Calculated properties

orthorhombic K3InP2 (Ibam), neutral V_P center, P-rich conditions
functional: r2SCAN+rVV10
formation energy: 2.40 eV